| crystal | system | method | remark | result |
|---|---|---|---|---|
| the gas-phase reaction Ru(EtCp)(dmpd) + Si(NH2)4 → Ru(dmpd)(NH2) + Si(NH2)3(cyclo[C(CH2CH3)CHCHCHCH]) | second reactant: a molecular model of an amino group; surface modeled: silicon nitride; dmpd: 2,4-dimethylpentadienyl | r2SCAN-D4//ωB97X-D3(BJ) | not checked against measurements; another of the model's groups binds in the highest saddle, which may lie too low; a lower saddle may exist | TS enthalpy at 298 K relative to separated reactants (singlet pathway, step 1 of 2) 171.7 kJ mol⁻¹ |
| the reaction Ni(CH3CH(CH2)CH3)(tmeda)Cl* → Ni(tmeda)Cl* + CH3CH(CH2)CH3* on Al-terminated NiAl(100) | tmeda: tetramethylethylenediamine | optB88-vdW//rev-vdW-DF2 | the same calculation in rev-vdW-DF2 missed its lab check; no saddle, as the path falls straight to the products; further bonds break past the saddle | barrier along the proposed path, relative to the adsorbed reactant 0.22 eV |